{"formula": "tetragonal Ta", "sg": "P4₂/mnm, No. 136", "case": "Rhᵢ diffusion", "xc": "PBEsol on r²SCAN geometries", "remark": "not checked against measurements", "solution energy at the highest saddle point, relative to bulk Rh [eV]": 3.07}
{"formula": "tetragonal WSi₂", "sg": "I4/mmm, No. 139", "case": "Reᵢ diffusion", "xc": "optB86b-vdW on r²SCAN geometries", "remark": "not checked against measurements; may not be converged with the cell's size", "solution energy at the highest saddle point, relative to bulk Re [eV]": 9.06}
{"formula": "ZrB2", "sg": "P6/mmm", "case": "In migration by the interstitial mechanism", "xc": "r2SCAN meta-GGA", "remark": "not checked against measurements; may not be converged with the cell's size; a lower path may be missing", "solution energy at the highest saddle point, relative to bulk In [eV]": 15.44}
{"formula": "cubic W", "sg": "Pm3̄n, No. 223", "case": "Agᵢ diffusion", "xc": "optB86b-vdW on r²SCAN geometries", "remark": "not checked against measurements", "solution energy at the highest saddle point, relative to bulk Ag [eV]": 9.59}